DFT results

hexagonal Hf3Ti7Ga3Sb3 in P-62m, neutral antimony vacancy defect, 32-atom host supercell, chemical potentials taken from the elemental phases | r2SCAN | E_f 3.9 eV